DFT results

When Ru cluster with 5 atoms on Co(0001) is calculated with RPBE (remark: the same calculation in r2SCAN+rVV10 missed its lab check; reactions weren't searched for, so a lower one may exist), the energy of a form that breaks surface bonds, relative to the lowest intact form is 0.06 eV.

We ran harmonic transition-state theory on r2SCAN+rVV10//rev-vdW-DF2 on the dissociation of adsorbed CH3 into adsorbed CH2 and H on Mo(321) (remark: the same calculation in rev-vdW-DF2 missed its lab check on barriers) and found that its log10 of the forward rate constant in s⁻¹ (200 °C) is 6.0, its log10 of the forward rate constant in s⁻¹ (300 °C) is 7.1, its log10 of the forward rate constant in s⁻¹ (400 °C) is 8.0 and its log10 of the backward rate constant in s⁻¹ (300 °C, per site at unit coverages) is 4.8.

When SnP3 [R-3m, rhombohedral] (r2SCAN lattice parameters and atomic positions) is calculated with HSE06 + Boltzmann transport with a constant mean free path (remark: not checked against measurements), the transverse orbital magnetoresistance Δρ/ρ (averaged over three axes, with field times mean free path at 100 T nm) is 0.46 %, the transverse orbital magnetoresistance Δρ/ρ (averaged over three axes, with field times mean free path at 1000 T nm) is 20 %, the longitudinal orbital magnetoresistance Δρ/ρ (averaged over three axes, with field times mean free path at 100 T nm) is 0.28 % and the longitudinal orbital magnetoresistance Δρ/ρ (averaged over three axes, with field times mean free path at 1000 T nm) is 14 %.

When C substituting for Si at the coincidence interface of Si-terminated NiSi2(111) with Ti-terminated TiN(111) (1 solute per 0.88 nm², 7:12 surface unit cell match, twist angle 10.9°, TiN strain -2.8% and -2.8%) is calculated with DFT (r2SCAN) (remark: this method missed its lab check; an idealized interface, with no sites tried inside the TiN; the conductor would break within itself first), the Rice-Wang change in the work of separation per solute atom (negative if embrittling) (solute on the TiN fracture surface) is -0.58 eV and the change in the work of separation per area (solute on the TiN fracture surface) is -0.11 J/m².

We ran r2SCAN+rVV10 on r2SCAN geometries on copper interstitial in amorphous GeO2 (q = 0, cell-to-cell mean) (remark: not checked against measurements; a learned potential made the glass) and found that its barrier to migrate 10 Å from its lowest site is 1.70 eV.

We ran B2GP-PLYP-D3(BJ)//ωB97X-D3(BJ) on the gas-phase dissociative ionization e⁻ + AlMe3(CO) → AlMe3⁺ + CO + 2 e⁻ (remark: not checked against measurements) and found that its thermochemical threshold energy at 0 K is 9.13 eV.

We ran r2SCAN+rVV10 on Ru(0001) under a methylated silica monolayer that faces it with 4 metal-bound oxygens per Si8O12 cell (a model of a low-k dielectric) (remark: not checked against measurements; an idealized interface) and found that its energy gained as the hydroxylated monolayer bonds to the metal and releases H2 (positive if favorable) is 0.621 J/m².

When the reaction MoOF4 → MoOF4* (between the inhibitors) at a full inhibitor layer of butanethiol (bound by BuSH → C4H9S* + ½ H2; 5.6 per nm²), less one molecule per cell, on bare TiN(100) (1.78 nm² cell, gas at 10 Pa) is calculated with transition-state theory on r2SCAN+rVV10 (remark: not checked against measurements; from a constrained structure, not a true saddle; the adsorbed precursor is ionized, so this holds only at about one per cell; the reference layer relaxed to a lower form; the top may be a constrained point on the way into the layer; with estimated vibrations), the log10 of the prefactor of the reaction from the adsorbed state in s⁻¹ (400 °C) is 12.2 and the log10 of the rate constant of the reaction from the adsorbed state in s⁻¹ (400 °C) is 8.8.

We ran r2SCAN on a learned potential's geometries on an added oxygen atom in amorphous Ti35Al15N50 (averaged over cells) (remark: a learned potential made the glass; too high, as those sites weren't relaxed in DFT) and found that its median energy of its other sites above the most stable is 3.28 eV.

When CuH [P6_3mc, hexagonal] is calculated with optB88-vdW//rev-vdW-DF2 (remark: not checked against measurements), the harmonic free energy of formation at 200 °C (from solid Cu and H2 gas at 1 bar) is 0.277 eV/atom, the harmonic free energy of formation at 300 °C (from solid Cu and H2 gas at 1 bar) is 0.304 eV/atom and the harmonic free energy of formation at 400 °C (from solid Cu and H2 gas at 1 bar) is 0.331 eV/atom.

We ran CCSD(T)//ωB97X-D3(BJ) on the gas-phase ligand exchange HfF4 + SiH2Cl2 → HfClF3 + SiH2ClF (remark: not checked against measurements; its basis overbinds saddles with such heavy atoms, so the barrier is probably too low) and found that its activation enthalpy at 298 K (from separated reactants, singlet path) is 27.7 kJ/mol.

When polar orthorhombic (Pca21) ZrO2 with Ti on 6.25% of the cation sites ((111) film with ε_xx = ε_yy = -3% in the film plane, one Zr30Ti2O64 SQS supercell, all polar units switched together via the tetragonal phase) is calculated with DFT (LDA) (remark: the same calculation in r2SCAN+rVV10 missed its lab check; real films switch at far lower fields), the intrinsic coercive field from the path's steepest slope (forward) is 8.0 MV/cm and the intrinsic coercive field from the path's steepest slope (backward) is 11.1 MV/cm.

We ran ωB97M-V//ωB97X-D3(BJ) on the gas-phase dissociation Ge(vinyl)3⁻ → Ge(vinyl)2 + C2H3⁻ (remark: not checked against measurements) and found that its dissociation energy at 0 K is 3.18 eV.

When a Ga atom (bonded to 4 O; 2.51 Å from the defect) at interstitial H (charge -1; as a hydroxyl; nearest metals Ga at 2.3 Å, Ga at 2.5 Å, In at 2.7 Å, In at 2.9 Å and Ga at 2.9 Å) in a-InGaZnO4 obtained at a quenching rate of 3 K ps⁻¹ is calculated with HSE06 on r2SCAN geometries (remark: such values missed their lab check; a learned potential made the glass; it may ionize in a larger cell; metals trap two of the electrons, and in HSE06 such forms are almost never as stable as charge +1; includes a lasting rearrangement of the glass), the quadrupole coupling C_Q of ⁷¹Ga is -17.4 MHz.

We ran r2SCAN+rVV10 on Si-substituted Hf0.5Zr0.5O2 with the tetragonal P42/nmc structure and an Si cation fraction of 6.25% (cell and ions relaxed to zero stress, single Hf15Zr15Si2O64 SQS cell) (remark: this method missed its lab check; the tetragonal cell is distorted, and is tetragonal only on average; the cell is held, and may deform if free; functionals disagree widely) and found that its mean static permittivity (at fixed strain) is 53.0, its lowest principal static permittivity (at fixed strain) is 19.6, its middle principal static permittivity (at fixed strain) is 48.2 and its highest principal static permittivity (at fixed strain) is 91.1.

We ran LAK on r2SCAN geometries on an O atom (bonded to 2 Ga and 1 Zn; 3.62 Å from the defect) at interstitial H (charge +1; as a hydroxyl; nearest metals Zn at 2.3 Å, Ga at 2.4 Å, Zn at 2.6 Å, Zn at 2.8 Å and Ga at 3.1 Å) in non-crystalline Ga-Zn oxide of metal composition Ga:Zn = 2:1 (remark: such values missed their lab check; a learned potential made the glass) and found that its quadrupole coupling C_Q of ¹⁷O is 5.02 MHz.

When self-trapped holes (a peroxide at charge +2) in amorphous In-Zn oxide (In:Zn = 2:1) (on atoms within a few Å of an O site at the top of the valence band, originally bonded to In at 2.02 Å, In at 2.03 Å, Zn at 2.34 Å) is calculated with HSE06 (relaxed in HSE06) (remark: a learned potential made the glass; not checked against measurements, and a related check on crystals missed; one site in one model; includes a lasting rearrangement of the glass), the transition level below conduction band (+2/0) is 1.09 eV, the transition level below conduction band (+2/+1) is 0.82 eV, the transition level above valence band (+2/0) is 0.82 eV and the transition level above valence band (+2/+1) is 1.08 eV.

When an O atom (bonded to 2 In and 2 Ga; 3.72 Å from the defect) at an O vacancy (charge +2; the missing O was bonded to 2 In, 1 Ga and 1 Zn; nearest metals In at 2.2 Å, Ga at 2.3 Å, In at 2.3 Å, Zn at 2.9 Å and Zn at 3.4 Å) in amorphous mixed oxide of indium, gallium and zinc in the atomic proportions 2:1:3 is calculated with HSE06 on r2SCAN geometries (remark: such values missed their lab check; a learned potential made the glass; includes a lasting rearrangement of the glass), the quadrupole coupling C_Q of ¹⁷O is -1.76 MHz.

We ran rev-vdW-DF2 on the band of the antisymmetric Si-O stretch of O bonded to two Si (one mode per cell) at the reacting site after the step O-SiHCl2* + H2O → O-SiHCl(OH)* + HCl (earlier: SiHCl3 binds at O-H and loses Cl as HCl) on amorphous SiO2 with 4.1 OH per nm² (1.5 nm² cell) (remark: such values missed their lab check in r2SCAN+rVV10; one small patch, and a learned potential made the glass; the product may have lower forms) and found that its harmonic wavenumber is 1073 cm-1.

When SiGe (F-43m) at a substitutional N doping level of 7.3×10²⁰ cm⁻³ (Si-site dopant fraction x = 3.12%) (ordered alloy phase, neutral dopant superlattice, r2SCAN cell parameters of the undoped host, -43m symmetry at the dopant) is calculated with DFT (r2SCAN) (remark: not checked against measurements), the mean nearest-neighbor distance of N is 2.142 Å, the displacement of N from the lattice site is 0.00 Å and the mean nearest-neighbor distance of the replaced atom in the undoped host is 2.402 Å.

When the gas-phase reaction WOCl4 → WCl4 + O is calculated with a collision-limit estimate on ωB97M-V//PBE0-D3(BJ) (remark: not checked against measurements; unsure, as CCSD(T) disagrees), the log10 of an upper bound on the high-pressure rate constant in s⁻¹ (200 °C) is -43.7, the log10 of an upper bound on the high-pressure rate constant in s⁻¹ (300 °C) is -33.0 and the log10 of an upper bound on the high-pressure rate constant in s⁻¹ (400 °C) is -25.6.

We ran r2SCAN on HSE06 geometries on N_{i} in β-Si3N4 (charge 0, spin 1/2, about Cs symmetry, nucleus: N with 1 N at 1.31 Å and 2 Si at 1.70 to 1.75 Å, part of the defect, 1.31 Å from the atom with the most spin) (remark: in a test radical the isotropic part was over 25% off the all-electron value) and found that its isotropic ¹⁴N hyperfine coupling a is 21.7 MHz and its axial ¹⁴N hyperfine coupling b (A∥ = a + 2b) is 21.0 MHz.

We ran rev-vdW-DF2 on SiH3(ads) on TiSi2(111) (C54 phase, Si-terminated, precovered with CH3CH(CH3)O at 4.4 × 10¹⁴ cm⁻²) (lateral cell area: 1.36 nm²) (remark: the surface itself rearranges; an adsorbed state may be short-lived; the layer has a lower arrangement that the search missed; the search may have missed a lower arrangement of the layer) and found that its net Bader charge on the adsorbate is -0.23 e, its work function change on adsorption is 0.25 eV and its highest harmonic wavenumber of the adsorbate is 2276 cm-1.

When gaseous Fe(C2H4)(CO)3⁺ (quartet, cation of: tricarbonyl(ethylene)iron) is calculated with ωB97X-D3(BJ) (remark: a ground state's spin is unsure), the lowest Hirshfeld spin population on one carbonyl ligand is 0.05 and the highest Hirshfeld spin population on one carbonyl ligand is 0.07.